First-principles data

HSE06 hybrid DFT run on Al2InB2As5 (P1, no. 1), P1 ordering, 50% unlike pairs finished: computed energy band gap = 1.09 eV